Simulation summary

| Compound | System | Method | Remark | Lower limit of log10 of the uptake rate on Ru(0001) over that on SiO2 (150 °C) | Lower limit of log10 of the uptake rate on Ru(0001) over that on SiO2 (250 °C) | Lower limit of log10 of the uptake rate on Ru(0001) over that on SiO2 (350 °C) | Upper limit of log10 of the uptake rate on Ru(0001) over that on SiO2 (150 °C) | Upper limit of log10 of the uptake rate on Ru(0001) over that on SiO2 (250 °C) | Upper limit of log10 of the uptake rate on Ru(0001) over that on SiO2 (350 °C) |
|---|---|---|---|---|---|---|---|---|---|
| pair of bare Ru(0001) and, as its reference, amorphous SiO₂ with 4.1 OH/nm² | initial uptake of RuO4 after the inhibitor 1,2,4-triazole (100 Pa; a layer with a one-molecule gap in each cell wherever it stays), precursor pressure of 10 Pa | transition-state theory on rev-vdW-DF2//r²SCAN+rVV10 (no better than guessing on published processes) | this method missed its lab check on sticking probabilities; first steps on ideal surfaces, not a film's selectivity; one patch of a glass that a learned potential made; the limits are for a further step that takes 1 s or no time; the slab has a lower form; this approach missed its lab check on selectivity; uptake on Ru(0001) may be too high | 12.2 | 10.7 | 9.6 | 24.7 | 23.1 | 21.9 |